Simulation summary

α-Al₂O₃ (R-3c), Au in an interstitial position (Auᵢ), charge +1, atom: Al with 6 O at 1.80 to 1.94 Å and 2 Al at 2.31 to 2.32 Å, part of the defect | PBEsol ΔSCF on r2SCAN geometries (remark: such values missed their lab check, which had only other elements) | core-level Al 2p binding-energy shift (relative to the perfect crystal): 0.65 eV
w-AlN, Li incorporated on the Al sublattice (LiAl), charge -2, atom: Al with 4 N at 1.81 to 1.91 Å, 3.1 Å from the defect | HSE06 ΔSCF on r2SCAN geometries (remark: such values missed their lab check, which had only other elements) | core-level Al 2p binding-energy shift (relative to the perfect crystal): -1.22 eV
amorphous Al2O3 on amorphous SiO2, Al atom (bonded to 4 O at 1.74 to 1.82 Å; 4.7 Å from the defect's centre; 1.9 Å into the amorphous Al2O3 from the interface) at interstitial H (charge +1; 1.9 Å into the amorphous SiO2 from the interface) in a stack | r2SCAN ΔSCF on HSE06 geometries (remark: atoms' shifts narrowly missed their lab check; one small model of the interface; the frozen core made Al's shifts 12% off in test molecules) | core-level Al 2p binding-energy shift (relative to the mean line inside the amorphous Al2O3 without the defect): 0.68 eV